| crystal | system | functional | result |
|---|---|---|---|
| 2×1-reconstructed Ge(001), otherwise Cl-terminated | reaction SiH3Cl(g) → SiH3* + Cl* (dissociative adsorption) at the two atoms of one dimer (bare Ge and bare Ge), 2.56 nm² cell | r2SCAN+rVV10 | zero-point correction to the activation barrier (from the adsorbed state) -0.01 eV; zero-point correction to the transition-state energy (relative to the separated reactants) 0.02 eV; zero-point correction to the adsorption energy before reaction 0.03 eV; zero-point correction to the reaction energy (from the separated reactants to the product) 0.02 eV |
| α-cristobalite SiO2(101) surface with a single-silanol density of 4.9 nm⁻² | reaction CoCp(CO)2 → Co(C5H5)(CO)* + CO (neutral ligand's displacement), 1.63 nm² cell | r2SCAN+rVV10 | zero-point correction to the activation barrier (from the adsorbed state) -0.10 eV; zero-point correction to the transition-state energy (relative to the separated reactants) -0.07 eV; zero-point correction to the adsorption energy before reaction 0.03 eV; zero-point correction to the reaction energy (from the separated reactants to the separated products) -0.07 eV |